1. MgZnSe2 (P-4m2), Sb_Mg, an ordered alloy: HSE06 shortest Sb–Se bond length, q = +3 2.51 Å, off-centre displacement of the Sb atom at charge +3 0.02 Å, shortest Sb–Se bond length, q = +2 2.63 Å, off-centre displacement of the Sb atom at charge +2 0.01 Å, shortest Sb–Se bond length, q = +1 2.74 Å, off-centre displacement of the Sb atom at charge +1 0.02 Å
2. bare, unpassivated (110) InAs, N atom (in C6H14N; bonded to 2 C, and to In of the surface) of the adsorbed product of the step SiH3(NiPr2) → SiH3* + NiPr2*, coverage 0.64 per nm²: HSE06 ΔSCF on r2SCAN+rVV10 geometries (remark: not checked against measurements; the product may have lower forms) N 1s core-level shift with respect to gaseous SiH3(NiPr2) (its N bound to 2 C and Si) -2.45 eV
3. Al in place of Hf at the 180° domain wall on (010) in polar orthorhombic (Pca21) HfO2, with the tetragonal pattern kept and the polar layers in register, at -2% biaxial strain across the polar axis, charge -1, defect at (0, 0, 0) of the non-polar parent's cell, one defect per 52 Å² of wall: r2SCAN on r2SCAN+rVV10 geometries (remark: not checked against measurements; the wall slides freely from some places; the wall is held partway through a step, so it depends on the defects' spacing; uncorrected for its images' field, which can attract the wall) energy of attraction between the defect and the domain wall (negative if they repel) 0.216 eV
4. amorphous In-Ga-Zn oxide (In:Ga:Zn = 4:1:1), O atom (bonded to 2 In and 1 Ga; 3.36 Å from the defect) at interstitial H (charge +1; as a hydroxyl; nearest metals Zn at 2.4 Å, Ga at 2.5 Å, In at 2.6 Å, In at 2.8 Å and In at 2.9 Å): r2SCAN (remark: such values missed their lab check; a learned potential made the glass) electric quadrupole coupling constant C_Q of the O-17 nucleus 5.73 MHz, asymmetry parameter of the nuclear quadrupole interaction 0.15
5. adsorbate-free hexagonal La2O3(0001), C atom (in CHO2; bonded to H and 2 O) of reacted HCOOH (split into CHO2 (on La) and H (on O)), coverage 0.83 per nm²: HSE06 ΔSCF on r2SCAN+rVV10 geometries (remark: its lab check passed, but had no case like this; other products may be lower; a little less sure, as it converged slowly) EB(C 1s) (adsorbate-free surface E_vac = 0, calibrated to one experimental line) 293.31 eV
6. missing O atom with H added, near the boundary of amorphous HfO2 on amorphous Al2O3, 5.0 Å into the amorphous Al2O3 from interface 1: HISS (remark: one site in one model; the passivant doesn't stay bonded at the defect; includes a wider rearrangement of the stack; an unsure charge correction; its depth differs with its charge; the same calculation in HSE06 missed its lab check) (+3/+1) charge transition level above the VBM of amorphous HfO2 3.85 eV
7. monoclinic hafnium(IV) oxide, Ca_Hf–V_O, charge -1, spin 1/2, on the O site with 3 Hf at a mean 2.08 Å, about C1 symmetry, nucleus: O with 4 Hf at 2.08 to 2.25 Å, 4.92 Å from the atom with the most spin: r2SCAN on HSE06 geometries (remark: the sign means little, as η is near 1) CQ(¹⁷O) -0.73 MHz
8. Ge(100)-(2×1), with one H on each dimer atom, etch step (*Ge)2(*GeH)GeF + HF(g) → (*Ge)2GeF2 + *GeH2 (HF breaking the Ge-Ge dimer bond), 1.28 nm² cell: HSE06-D3(BJ)//r2SCAN+rVV10 (remark: r2SCAN+rVV10 missed its lab check on barriers) reaction barrier measured from the adsorbed initial state 1.55 eV